Calculated properties

Crystal  Symmetry  System  Theory  d_max from Co to its first coordination shell [Å]  out-of-plane strain ε⊥ for the (100) orientation [%]
RuCo5  Amm2  +3% biaxial strain in the (100) plane  PBEsol  2.666  -1.840